Q: What does unimolecular rate theory on r2SCAN-D4//PBE0-D3(BJ) give for gaseous Mo(CH2CHCH2)4 (10 Pa in 100 Pa of N2) (remark: the same calculation in ωB97M-V missed its lab check on main-group rates)?
A: The decadic logarithm of the maximum total rate coefficient for single-step unimolecular decomposition in s⁻¹ at 100 °C is -1.9, the decadic logarithm of the maximum total rate coefficient for single-step unimolecular decomposition in s⁻¹ at 200 °C is 3.1, the decadic logarithm of the maximum total rate coefficient for single-step unimolecular decomposition in s⁻¹ at 300 °C is 5.7, the decadic logarithm of the maximum total rate coefficient for single-step unimolecular decomposition in s⁻¹ at 400 °C is 6.5 and the temperature where the upper bound to the summed rate of one-step unimolecular decomposition pathways equals 0.01 s⁻¹ is 100 °C.

Q: What does unimolecular rate theory on r2SCAN-D4//PBE0-D3(BJ) give for gaseous TaH3Cp2 (10 Pa in 100 Pa N₂) (remark: the same calculation in ωB97M-V missed its lab check on main-group rates; the fastest channel needs a change of spin, so may be far slower)?
A: The decadic logarithm of the maximum total rate coefficient for single-step unimolecular decomposition in s⁻¹ at 100 °C is 0.1, the decadic logarithm of the maximum total rate coefficient for single-step unimolecular decomposition in s⁻¹ at 200 °C is 3.8, the decadic logarithm of the maximum total rate coefficient for single-step unimolecular decomposition in s⁻¹ at 300 °C is 5.7, the decadic logarithm of the maximum total rate coefficient for single-step unimolecular decomposition in s⁻¹ at 400 °C is 6.4 and the temperature where the upper bound to the summed rate of one-step unimolecular decomposition pathways equals 0.01 s⁻¹ is 60 °C.

Task: estimate the unimolecular rate theory on CCSD(T)//PBE0-D3(BJ) result for gaseous TaF5 (10 Pa in 100 Pa N₂) (remark: the same calculation in ωB97M-V missed its lab check on main-group rates; faster routes may be missing).
Answer: decadic logarithm of the maximum total rate coefficient for single-step unimolecular decomposition in s⁻¹ at 100 °C -66.4, decadic logarithm of the maximum total rate coefficient for single-step unimolecular decomposition in s⁻¹ at 200 °C -46.9, decadic logarithm of the maximum total rate coefficient for single-step unimolecular decomposition in s⁻¹ at 300 °C -35.4 and decadic logarithm of the maximum total rate coefficient for single-step unimolecular decomposition in s⁻¹ at 400 °C -27.5

Q: What does unimolecular rate theory on ωB97M(2)//PBE0-D3(BJ) give for gaseous CH3C(CH2)CH3 (10 Pa in 100 Pa N₂) (remark: the same calculation in ωB97M-V missed its lab check on main-group rates; faster routes may be missing)?
A: The decadic logarithm of the maximum total rate coefficient for single-step unimolecular decomposition in s⁻¹ at 100 °C is -34.7, the decadic logarithm of the maximum total rate coefficient for single-step unimolecular decomposition in s⁻¹ at 200 °C is -23.7, the decadic logarithm of the maximum total rate coefficient for single-step unimolecular decomposition in s⁻¹ at 300 °C is -16.4, the decadic logarithm of the maximum total rate coefficient for single-step unimolecular decomposition in s⁻¹ at 400 °C is -11.3 and the temperature where the upper bound to the summed rate of one-step unimolecular decomposition pathways equals 0.01 s⁻¹ is 715 °C.

Task: estimate the unimolecular rate theory on ωB97M-V//PBE0-D3(BJ) result for gaseous Al(hfac)(CH3)2 (10 Pa in 100 Pa of N2, hfac: hexafluoroacetylacetonate) (remark: this method missed its lab check on main-group rates; faster routes may be missing).
Answer: decadic logarithm of the maximum total rate coefficient for single-step unimolecular decomposition in s⁻¹ at 100 °C -17.9, decadic logarithm of the maximum total rate coefficient for single-step unimolecular decomposition in s⁻¹ at 200 °C -10.3, decadic logarithm of the maximum total rate coefficient for single-step unimolecular decomposition in s⁻¹ at 300 °C -5.3, decadic logarithm of the maximum total rate coefficient for single-step unimolecular decomposition in s⁻¹ at 400 °C -1.8 and temperature where the upper bound to the summed rate of one-step unimolecular decomposition pathways equals 0.01 s⁻¹ 395 °C

Task: estimate the unimolecular rate theory on ωB97M-V//PBE0-D3(BJ) result for gaseous CO (10 Pa in 100 Pa N₂) (remark: this method missed its lab check on main-group rates).
Answer: decadic logarithm of the maximum total rate coefficient for single-step unimolecular decomposition in s⁻¹ at 100 °C -143.3, decadic logarithm of the maximum total rate coefficient for single-step unimolecular decomposition in s⁻¹ at 200 °C -111.6, decadic logarithm of the maximum total rate coefficient for single-step unimolecular decomposition in s⁻¹ at 300 °C -90.9 and decadic logarithm of the maximum total rate coefficient for single-step unimolecular decomposition in s⁻¹ at 400 °C -76.4

Q: What does unimolecular rate theory on r2SCAN-D4//PBE0-D3(BJ) give for gaseous HfCpCl3 (10 Pa in 100 Pa of N2) (remark: the same calculation in ωB97M-V missed its lab check on main-group rates)?
A: The decadic logarithm of the maximum total rate coefficient for single-step unimolecular decomposition in s⁻¹ at 100 °C is -36.6, the decadic logarithm of the maximum total rate coefficient for single-step unimolecular decomposition in s⁻¹ at 200 °C is -24.5, the decadic logarithm of the maximum total rate coefficient for single-step unimolecular decomposition in s⁻¹ at 300 °C is -16.7, the decadic logarithm of the maximum total rate coefficient for single-step unimolecular decomposition in s⁻¹ at 400 °C is -11.2 and the temperature where the upper bound to the summed rate of one-step unimolecular decomposition pathways equals 0.01 s⁻¹ is 680 °C.

Q: What does unimolecular rate theory on r2SCAN-D4//PBE0-D3(BJ) give for gaseous NbCl4 (10 Pa in 100 Pa of N2) (remark: the same calculation in ωB97M-V missed its lab check on main-group rates)?
A: The decadic logarithm of the maximum total rate coefficient for single-step unimolecular decomposition in s⁻¹ at 100 °C is -40.8, the decadic logarithm of the maximum total rate coefficient for single-step unimolecular decomposition in s⁻¹ at 200 °C is -28.7, the decadic logarithm of the maximum total rate coefficient for single-step unimolecular decomposition in s⁻¹ at 300 °C is -21.0 and the decadic logarithm of the maximum total rate coefficient for single-step unimolecular decomposition in s⁻¹ at 400 °C is -15.7.

Q: What does unimolecular rate theory on r2SCAN-D4//PBE0-D3(BJ) give for gaseous CH3C(CH3)2CH3 (10 Pa in 100 Pa of N2) (remark: the same calculation in ωB97M-V missed its lab check on main-group rates)?
A: The decadic logarithm of the maximum total rate coefficient for single-step unimolecular decomposition in s⁻¹ at 100 °C is -24.2, the decadic logarithm of the maximum total rate coefficient for single-step unimolecular decomposition in s⁻¹ at 200 °C is -14.8, the decadic logarithm of the maximum total rate coefficient for single-step unimolecular decomposition in s⁻¹ at 300 °C is -8.6, the decadic logarithm of the maximum total rate coefficient for single-step unimolecular decomposition in s⁻¹ at 400 °C is -4.3 and the temperature where the upper bound to the summed rate of one-step unimolecular decomposition pathways equals 0.01 s⁻¹ is 470 °C.

Task: estimate the unimolecular rate theory on PBE0-D3(BJ) result for gaseous Al(CH3)Br2 (10 Pa in 100 Pa of N2) (remark: the same calculation in ωB97M-V missed its lab check on main-group rates).
Answer: decadic logarithm of the maximum total rate coefficient for single-step unimolecular decomposition in s⁻¹ at 100 °C -28.0, decadic logarithm of the maximum total rate coefficient for single-step unimolecular decomposition in s⁻¹ at 200 °C -18.5, decadic logarithm of the maximum total rate coefficient for single-step unimolecular decomposition in s⁻¹ at 300 °C -12.5, decadic logarithm of the maximum total rate coefficient for single-step unimolecular decomposition in s⁻¹ at 400 °C -8.4 and temperature where the upper bound to the summed rate of one-step unimolecular decomposition pathways equals 0.01 s⁻¹ 675 °C

Q: What does unimolecular rate theory on r2SCAN-D4//PBE0-D3(BJ) give for gaseous Mo(C6H6)2 (10 Pa in 100 Pa of N2) (remark: the same calculation in ωB97M-V missed its lab check on main-group rates)?
A: The decadic logarithm of the maximum total rate coefficient for single-step unimolecular decomposition in s⁻¹ at 100 °C is -29.2, the decadic logarithm of the maximum total rate coefficient for single-step unimolecular decomposition in s⁻¹ at 200 °C is -19.0, the decadic logarithm of the maximum total rate coefficient for single-step unimolecular decomposition in s⁻¹ at 300 °C is -12.4, the decadic logarithm of the maximum total rate coefficient for single-step unimolecular decomposition in s⁻¹ at 400 °C is -7.8 and the temperature where the upper bound to the summed rate of one-step unimolecular decomposition pathways equals 0.01 s⁻¹ is 590 °C.

Q: What does unimolecular rate theory on r2SCAN-D4//PBE0-D3(BJ) give for gaseous Ti(C6H6)2 (10 Pa in 100 Pa N₂) (remark: the same calculation in ωB97M-V missed its lab check on main-group rates; the fastest channel needs a change of spin, so may be far slower; a ground state's spin is unsure)?
A: The decadic logarithm of the maximum total rate coefficient for single-step unimolecular decomposition in s⁻¹ at 100 °C is -23.5, the decadic logarithm of the maximum total rate coefficient for single-step unimolecular decomposition in s⁻¹ at 200 °C is -14.2, the decadic logarithm of the maximum total rate coefficient for single-step unimolecular decomposition in s⁻¹ at 300 °C is -8.2, the decadic logarithm of the maximum total rate coefficient for single-step unimolecular decomposition in s⁻¹ at 400 °C is -4.0 and the temperature where the upper bound to the summed rate of one-step unimolecular decomposition pathways equals 0.01 s⁻¹ is 460 °C.

Q: What does unimolecular rate theory on PBE0-D3(BJ) give for gaseous SiI3N(C(CH3)(NCH3))(CH3) (10 Pa in 100 Pa N₂) (remark: the same calculation in ωB97M-V missed its lab check on main-group rates; faster routes may be missing)?
A: The decadic logarithm of the maximum total rate coefficient for single-step unimolecular decomposition in s⁻¹ at 100 °C is -19.3, the decadic logarithm of the maximum total rate coefficient for single-step unimolecular decomposition in s⁻¹ at 200 °C is -11.5, the decadic logarithm of the maximum total rate coefficient for single-step unimolecular decomposition in s⁻¹ at 300 °C is -6.4, the decadic logarithm of the maximum total rate coefficient for single-step unimolecular decomposition in s⁻¹ at 400 °C is -2.8 and the temperature where the upper bound to the summed rate of one-step unimolecular decomposition pathways equals 0.01 s⁻¹ is 430 °C.

Task: estimate the unimolecular rate theory on r2SCAN-D4//PBE0-D3(BJ) result for gaseous RuCp2 (10 Pa in 100 Pa of N2) (remark: the same calculation in ωB97M-V missed its lab check on main-group rates).
Answer: decadic logarithm of the maximum total rate coefficient for single-step unimolecular decomposition in s⁻¹ at 100 °C -45.7, decadic logarithm of the maximum total rate coefficient for single-step unimolecular decomposition in s⁻¹ at 200 °C -32.2, decadic logarithm of the maximum total rate coefficient for single-step unimolecular decomposition in s⁻¹ at 300 °C -23.3 and decadic logarithm of the maximum total rate coefficient for single-step unimolecular decomposition in s⁻¹ at 400 °C -17.1

Q: What does unimolecular rate theory on r2SCAN-D4//PBE0-D3(BJ) give for gaseous HN(CH3)2 (10 Pa in 100 Pa N₂) (remark: the same calculation in ωB97M-V missed its lab check on main-group rates)?
A: The decadic logarithm of the maximum total rate coefficient for single-step unimolecular decomposition in s⁻¹ at 100 °C is -23.8, the decadic logarithm of the maximum total rate coefficient for single-step unimolecular decomposition in s⁻¹ at 200 °C is -15.1, the decadic logarithm of the maximum total rate coefficient for single-step unimolecular decomposition in s⁻¹ at 300 °C is -9.6, the decadic logarithm of the maximum total rate coefficient for single-step unimolecular decomposition in s⁻¹ at 400 °C is -5.8 and the temperature where the upper bound to the summed rate of one-step unimolecular decomposition pathways equals 0.01 s⁻¹ is 550 °C.

Task: estimate the unimolecular rate theory on CCSD(T)//PBE0-D3(BJ) result for gaseous cyclo[CH(CH3)CH2CH2CH2CH2] (10 Pa in 100 Pa of N2) (remark: the same calculation in ωB97M-V missed its lab check on main-group rates; faster routes may be missing).
Answer: decadic logarithm of the maximum total rate coefficient for single-step unimolecular decomposition in s⁻¹ at 100 °C -31.2, decadic logarithm of the maximum total rate coefficient for single-step unimolecular decomposition in s⁻¹ at 200 °C -20.5, decadic logarithm of the maximum total rate coefficient for single-step unimolecular decomposition in s⁻¹ at 300 °C -13.6, decadic logarithm of the maximum total rate coefficient for single-step unimolecular decomposition in s⁻¹ at 400 °C -8.7 and temperature where the upper bound to the summed rate of one-step unimolecular decomposition pathways equals 0.01 s⁻¹ 610 °C

Task: estimate the unimolecular rate theory on ωB97M-V//PBE0-D3(BJ) result for gaseous TaBr4 (10 Pa in 100 Pa N₂) (remark: this method missed its lab check on main-group rates; a ground state's spin is unsure).
Answer: decadic logarithm of the maximum total rate coefficient for single-step unimolecular decomposition in s⁻¹ at 100 °C -32.4, decadic logarithm of the maximum total rate coefficient for single-step unimolecular decomposition in s⁻¹ at 200 °C -22.2, decadic logarithm of the maximum total rate coefficient for single-step unimolecular decomposition in s⁻¹ at 300 °C -15.8 and decadic logarithm of the maximum total rate coefficient for single-step unimolecular decomposition in s⁻¹ at 400 °C -11.4

Task: estimate the unimolecular rate theory on CCSD(T)//PBE0-D3(BJ) result for gaseous cyclo[C(CH3)(SiCl3)CHCHCHCH] (10 Pa in 100 Pa N₂) (remark: the same calculation in ωB97M-V missed its lab check on main-group rates; faster routes may be missing).
Answer: decadic logarithm of the maximum total rate coefficient for single-step unimolecular decomposition in s⁻¹ at 100 °C -22.0, decadic logarithm of the maximum total rate coefficient for single-step unimolecular decomposition in s⁻¹ at 200 °C -13.0, decadic logarithm of the maximum total rate coefficient for single-step unimolecular decomposition in s⁻¹ at 300 °C -7.2, decadic logarithm of the maximum total rate coefficient for single-step unimolecular decomposition in s⁻¹ at 400 °C -3.1 and temperature where the upper bound to the summed rate of one-step unimolecular decomposition pathways equals 0.01 s⁻¹ 435 °C

Q: What does unimolecular rate theory on r2SCAN-D4//PBE0-D3(BJ) give for gaseous Co(CO)4 (10 Pa in 100 Pa N₂) (remark: the same calculation in ωB97M-V missed its lab check on main-group rates)?
A: The decadic logarithm of the maximum total rate coefficient for single-step unimolecular decomposition in s⁻¹ at 100 °C is 2.6, the decadic logarithm of the maximum total rate coefficient for single-step unimolecular decomposition in s⁻¹ at 200 °C is 4.0, the decadic logarithm of the maximum total rate coefficient for single-step unimolecular decomposition in s⁻¹ at 300 °C is 2.8 and the decadic logarithm of the maximum total rate coefficient for single-step unimolecular decomposition in s⁻¹ at 400 °C is 4.0.

Q: What does unimolecular rate theory on ωB97M(2)//PBE0-D3(BJ) give for gaseous TaCl3 (10 Pa in 100 Pa N₂) (remark: the same calculation in ωB97M-V missed its lab check on main-group rates; the fastest channel needs a change of spin, so may be far slower; a ground state's spin is unsure)?
A: The decadic logarithm of the maximum total rate coefficient for single-step unimolecular decomposition in s⁻¹ at 100 °C is -49.7, the decadic logarithm of the maximum total rate coefficient for single-step unimolecular decomposition in s⁻¹ at 200 °C is -36.4, the decadic logarithm of the maximum total rate coefficient for single-step unimolecular decomposition in s⁻¹ at 300 °C is -27.9 and the decadic logarithm of the maximum total rate coefficient for single-step unimolecular decomposition in s⁻¹ at 400 °C is -21.9.

Q: What does unimolecular rate theory on ωB97M(2)//PBE0-D3(BJ) give for gaseous TaCl4 (10 Pa in 100 Pa N₂) (remark: the same calculation in ωB97M-V missed its lab check on main-group rates; a ground state's spin is unsure)?
A: The decadic logarithm of the maximum total rate coefficient for single-step unimolecular decomposition in s⁻¹ at 100 °C is -42.3, the decadic logarithm of the maximum total rate coefficient for single-step unimolecular decomposition in s⁻¹ at 200 °C is -30.0, the decadic logarithm of the maximum total rate coefficient for single-step unimolecular decomposition in s⁻¹ at 300 °C is -22.0 and the decadic logarithm of the maximum total rate coefficient for single-step unimolecular decomposition in s⁻¹ at 400 °C is -16.4.

Task: estimate the unimolecular rate theory on CCSD(T)//PBE0-D3(BJ) result for gaseous Al(MeCp)Cl2 (10 Pa in 100 Pa N₂) (remark: the same calculation in ωB97M-V missed its lab check on main-group rates).
Answer: decadic logarithm of the maximum total rate coefficient for single-step unimolecular decomposition in s⁻¹ at 100 °C -16.6, decadic logarithm of the maximum total rate coefficient for single-step unimolecular decomposition in s⁻¹ at 200 °C -10.4, decadic logarithm of the maximum total rate coefficient for single-step unimolecular decomposition in s⁻¹ at 300 °C -6.3, decadic logarithm of the maximum total rate coefficient for single-step unimolecular decomposition in s⁻¹ at 400 °C -3.4 and temperature where the upper bound to the summed rate of one-step unimolecular decomposition pathways equals 0.01 s⁻¹ 460 °C

Task: estimate the unimolecular rate theory on ωB97M(2)//PBE0-D3(BJ) result for gaseous NbI3 (10 Pa in 100 Pa N₂) (remark: the same calculation in ωB97M-V missed its lab check on main-group rates).
Answer: decadic logarithm of the maximum total rate coefficient for single-step unimolecular decomposition in s⁻¹ at 100 °C -25.7, decadic logarithm of the maximum total rate coefficient for single-step unimolecular decomposition in s⁻¹ at 200 °C -17.7, decadic logarithm of the maximum total rate coefficient for single-step unimolecular decomposition in s⁻¹ at 300 °C -12.6, decadic logarithm of the maximum total rate coefficient for single-step unimolecular decomposition in s⁻¹ at 400 °C -9.1 and temperature where the upper bound to the summed rate of one-step unimolecular decomposition pathways equals 0.01 s⁻¹ 785 °C

Q: What does unimolecular rate theory on ωB97M(2)//PBE0-D3(BJ) give for gaseous CH3CH2CCH (10 Pa in 100 Pa N₂) (remark: the same calculation in ωB97M-V missed its lab check on main-group rates; faster routes may be missing)?
A: The decadic logarithm of the maximum total rate coefficient for single-step unimolecular decomposition in s⁻¹ at 100 °C is -28.7, the decadic logarithm of the maximum total rate coefficient for single-step unimolecular decomposition in s⁻¹ at 200 °C is -18.8, the decadic logarithm of the maximum total rate coefficient for single-step unimolecular decomposition in s⁻¹ at 300 °C is -12.3, the decadic logarithm of the maximum total rate coefficient for single-step unimolecular decomposition in s⁻¹ at 400 °C is -7.7 and the temperature where the upper bound to the summed rate of one-step unimolecular decomposition pathways equals 0.01 s⁻¹ is 605 °C.

Q: What does unimolecular rate theory on r2SCAN-D4//PBE0-D3(BJ) give for gaseous Ir(acac)3 (10 Pa in 100 Pa of N2, acac: acetylacetonate) (remark: the same calculation in ωB97M-V missed its lab check on main-group rates)?
A: The decadic logarithm of the maximum total rate coefficient for single-step unimolecular decomposition in s⁻¹ at 100 °C is -21.9, the decadic logarithm of the maximum total rate coefficient for single-step unimolecular decomposition in s⁻¹ at 200 °C is -12.6, the decadic logarithm of the maximum total rate coefficient for single-step unimolecular decomposition in s⁻¹ at 300 °C is -6.4, the decadic logarithm of the maximum total rate coefficient for single-step unimolecular decomposition in s⁻¹ at 400 °C is -2.2 and the temperature where the upper bound to the summed rate of one-step unimolecular decomposition pathways equals 0.01 s⁻¹ is 405 °C.

Task: estimate the unimolecular rate theory on CCSD(T)//PBE0-D3(BJ) result for gaseous Ir(Me-amd)(CO)2 (10 Pa in 100 Pa of N2, Me-amd: N,N'-dimethylacetamidinate) (remark: the same calculation in ωB97M-V missed its lab check on main-group rates).
Answer: decadic logarithm of the maximum total rate coefficient for single-step unimolecular decomposition in s⁻¹ at 100 °C -19.7, decadic logarithm of the maximum total rate coefficient for single-step unimolecular decomposition in s⁻¹ at 200 °C -11.7, decadic logarithm of the maximum total rate coefficient for single-step unimolecular decomposition in s⁻¹ at 300 °C -6.5, decadic logarithm of the maximum total rate coefficient for single-step unimolecular decomposition in s⁻¹ at 400 °C -2.8 and temperature where the upper bound to the summed rate of one-step unimolecular decomposition pathways equals 0.01 s⁻¹ 425 °C

Q: What does unimolecular rate theory on r2SCAN-D4//PBE0-D3(BJ) give for gaseous CF3CHCHC(CF3)O (10 Pa in 100 Pa of N2) (remark: the same calculation in ωB97M-V missed its lab check on main-group rates; faster routes may be missing)?
A: The decadic logarithm of the maximum total rate coefficient for single-step unimolecular decomposition in s⁻¹ at 100 °C is -19.6, the decadic logarithm of the maximum total rate coefficient for single-step unimolecular decomposition in s⁻¹ at 200 °C is -11.1, the decadic logarithm of the maximum total rate coefficient for single-step unimolecular decomposition in s⁻¹ at 300 °C is -5.6, the decadic logarithm of the maximum total rate coefficient for single-step unimolecular decomposition in s⁻¹ at 400 °C is -1.8 and the temperature where the upper bound to the summed rate of one-step unimolecular decomposition pathways equals 0.01 s⁻¹ is 395 °C.

Task: estimate the unimolecular rate theory on ωB97M(2)//PBE0-D3(BJ) result for gaseous HfBr3 (10 Pa in 100 Pa N₂) (remark: the same calculation in ωB97M-V missed its lab check on main-group rates).
Answer: decadic logarithm of the maximum total rate coefficient for single-step unimolecular decomposition in s⁻¹ at 100 °C -45.7, decadic logarithm of the maximum total rate coefficient for single-step unimolecular decomposition in s⁻¹ at 200 °C -33.3, decadic logarithm of the maximum total rate coefficient for single-step unimolecular decomposition in s⁻¹ at 300 °C -25.3 and decadic logarithm of the maximum total rate coefficient for single-step unimolecular decomposition in s⁻¹ at 400 °C -19.7

Task: estimate the unimolecular rate theory on CCSD(T)//PBE0-D3(BJ) result for gaseous CHCCHCCCHCHO (10 Pa in 100 Pa N₂) (remark: the same calculation in ωB97M-V missed its lab check on main-group rates; faster routes may be missing).
Answer: decadic logarithm of the maximum total rate coefficient for single-step unimolecular decomposition in s⁻¹ at 100 °C -26.5, decadic logarithm of the maximum total rate coefficient for single-step unimolecular decomposition in s⁻¹ at 200 °C -16.7, decadic logarithm of the maximum total rate coefficient for single-step unimolecular decomposition in s⁻¹ at 300 °C -10.3, decadic logarithm of the maximum total rate coefficient for single-step unimolecular decomposition in s⁻¹ at 400 °C -5.8 and temperature where the upper bound to the summed rate of one-step unimolecular decomposition pathways equals 0.01 s⁻¹ 520 °C

Q: What does unimolecular rate theory on PBE0-D3(BJ) give for gaseous PtF6 (10 Pa in 100 Pa of N2) (remark: the same calculation in ωB97M-V missed its lab check on main-group rates; spin-orbit coupling is treated only roughly)?
A: The decadic logarithm of the maximum total rate coefficient for single-step unimolecular decomposition in s⁻¹ at 100 °C is -10.9, the decadic logarithm of the maximum total rate coefficient for single-step unimolecular decomposition in s⁻¹ at 200 °C is -5.3, the decadic logarithm of the maximum total rate coefficient for single-step unimolecular decomposition in s⁻¹ at 300 °C is -1.9, the decadic logarithm of the maximum total rate coefficient for single-step unimolecular decomposition in s⁻¹ at 400 °C is 0.3 and the temperature where the upper bound to the summed rate of one-step unimolecular decomposition pathways equals 0.01 s⁻¹ is 295 °C.

Q: What does unimolecular rate theory on ωB97M(2)//PBE0-D3(BJ) give for gaseous SiFI3 (10 Pa in 100 Pa N₂) (remark: the same calculation in ωB97M-V missed its lab check on main-group rates)?
A: The decadic logarithm of the maximum total rate coefficient for single-step unimolecular decomposition in s⁻¹ at 100 °C is -24.5, the decadic logarithm of the maximum total rate coefficient for single-step unimolecular decomposition in s⁻¹ at 200 °C is -16.4, the decadic logarithm of the maximum total rate coefficient for single-step unimolecular decomposition in s⁻¹ at 300 °C is -11.2, the decadic logarithm of the maximum total rate coefficient for single-step unimolecular decomposition in s⁻¹ at 400 °C is -7.6 and the temperature where the upper bound to the summed rate of one-step unimolecular decomposition pathways equals 0.01 s⁻¹ is 675 °C.

Q: What does unimolecular rate theory on ωB97M(2)//PBE0-D3(BJ) give for gaseous cyclo[C(CH(CH3)2)CH2CH2C(CH3)CHCH] (10 Pa in 100 Pa N₂) (remark: the same calculation in ωB97M-V missed its lab check on main-group rates; faster routes may be missing)?
A: The decadic logarithm of the maximum total rate coefficient for single-step unimolecular decomposition in s⁻¹ at 100 °C is -21.3, the decadic logarithm of the maximum total rate coefficient for single-step unimolecular decomposition in s⁻¹ at 200 °C is -12.7, the decadic logarithm of the maximum total rate coefficient for single-step unimolecular decomposition in s⁻¹ at 300 °C is -7.1, the decadic logarithm of the maximum total rate coefficient for single-step unimolecular decomposition in s⁻¹ at 400 °C is -3.1 and the temperature where the upper bound to the summed rate of one-step unimolecular decomposition pathways equals 0.01 s⁻¹ is 435 °C.